ordered Mg0.5Cd1.5SnO4 (Pm), neutral Cd_Mg, 56 atoms per supercell, pure elements as reference / DFT-HSE06 / E_form 3.15 eV
CuGePSe (R3m), neutral Se-on-Cu antisite, 28-atom cell, from the pure elements / DFT-r2SCAN / E_form 2.68 eV
MnFe4CoNi2 (P2/m), neutral V_Fe (next to 2 Co, 4 Fe, 2 Mn and 4 Ni), 32 atoms per supercell, pure elements as reference / PET-OMat-S (machine-learned potential) / E_form 1.80 eV
ordered W0.4Mo0.6S1.2Se0.8 (Cm), neutral V_W (next to 3 S and 3 Se), 30 atoms per supercell, pure elements as reference / DFT (LDA) (remark: doubtful: it includes the strain energy of another functional's geometry) / E_form 5.91 eV